Computed values

Task: estimate the DSH result for Cs3SF (space group Pm-3m) (in the Rb3SF lattice).
Answer: calculated smallest direct gap 4.449 eV

Task: estimate the DD-RSH-CAM result for MgTiN2 (space group I-42d).
Answer: calculated smallest direct gap 4.307 eV